Simulation summary

Mn + Kr system (two neutral atoms in free space), lowest electronic state obtained, classical binary collision, repulsive part of the potential only, energy in the centre-of-mass frame by scalar-relativistic Hartree-Fock (remark: not checked against measurements) => diffusion cross section at 100 eV 4.15 Å², diffusion cross section at 300 eV 2.46 Å², diffusion cross section at 1000 eV 1.29 Å², diffusion cross section at 3000 eV 0.638 Å²
Si + Te system (two neutral atoms in free space), lowest electronic state obtained, classical binary collision, repulsive part of the potential only, energy in the centre-of-mass frame by scalar-relativistic LDA (remark: not checked against measurements) => diffusion cross section at 100 eV 4.10 Å², diffusion cross section at 300 eV 2.43 Å², diffusion cross section at 1000 eV 1.25 Å², diffusion cross section at 3000 eV 0.595 Å²
C + Os system (two neutral atoms in free space), lowest electronic state obtained, classical binary collision, repulsive part of the potential only, energy in the centre-of-mass frame by scalar-relativistic ωB97M-V (remark: not checked against measurements) => diffusion cross section at 100 eV 2.55 Å², diffusion cross section at 300 eV 1.59 Å², diffusion cross section at 1000 eV 0.801 Å², diffusion cross section at 3000 eV 0.376 Å²
B + Cl system (two neutral atoms in free space), lowest electronic state obtained, classical binary collision, repulsive part of the potential only, energy in the centre-of-mass frame by scalar-relativistic MP2 (remark: not checked against measurements) => diffusion cross section at 100 eV 1.96 Å², diffusion cross section at 300 eV 0.960 Å², diffusion cross section at 1000 eV 0.379 Å², diffusion cross section at 3000 eV 0.137 Å²